Computed values

r2SCAN+rVV10 gives a neutral C interstitial in ScMnGe [P31m] (27-atom cell) a density of states within about 0.4 eV of the Fermi energy of 0.583 states/eV per atom, a spin polarization P close to the Fermi level of -33.87 %, a M_tot per cell of 31.65 μ_B and a largest atomic spin magnetic moment of 3.778 μ_B.
r²SCAN predicts that Ti4Ga2Sn3Ge3 [Cm, no. 8] has a density of states within about 0.4 eV of the Fermi energy of 0.386 states/eV per atom and a Ti2GaGe3–Ti2GaSn3 mixing energy (Amm2 endmembers as reference) of 47.48 meV/atom.
vdW-DF predicts that CaAg2Si2 [Fmmm, no. 69] has a density of states within about 0.4 eV of the Fermi energy of 0.288 states/eV per atom.
BLYP gives Cd on the Cu site in RhNiCuZn [F-43m, no. 216] (1 in 8) a density of states within about 0.4 eV of the Fermi energy of 1.185 states/eV per atom.
HSE gives Nb6NiAu [Pm-3, no. 200] a density of states within about 0.4 eV of the Fermi energy of 0.950 states/eV per atom.
r2SCAN-L predicts that TaNbN [P-3m1, no. 164] has a density of states within about 0.4 eV of the Fermi energy of 0.452 states/eV per atom.
HISS gives Ge4SiC [I-4m2, no. 119] a density of states within about 0.4 eV of the Fermi energy of 0.008 states/eV per atom.
r2SCAN+SOC predicts that neutral antisite Ag on the Au sublattice (next to 1 Ag and 7 In) in Au3Ag2In4 [P3m1, no. 156] (36-atom cell) has a density of states within about 0.4 eV of the Fermi energy of 0.341 states/eV per atom.
HSE predicts that Zr2PtSi2 [C2/m, no. 12] has a density of states within about 0.4 eV of the Fermi energy of 0.413 states/eV per atom.
TM gives HfTa2WSi2 [Fmm2, no. 42] a density of states within about 0.4 eV of the Fermi energy of 0.595 states/eV per atom.
r2SCAN+D3(BJ) gives NbWMoS6 [P3m1, no. 156] a density of states within about 0.4 eV of the Fermi energy of 0.250 states/eV per atom.
r2SCAN+SOC gives neutral H at an interstitial site in Ti2Pt2Pd [P4/mbm, no. 127] (30-atom cell) a density of states within about 0.4 eV of the Fermi energy of 0.627 states/eV per atom.